Computed values

At the r2SCAN+rVV10 level, Ag2KTe2 in I4/mmm shows a gravimetric O2 uptake in the first step of 0.8 %. According to r2SCAN, AlSiP3 in Pnma has a gravimetric O2 uptake in the first step of 16.2 %.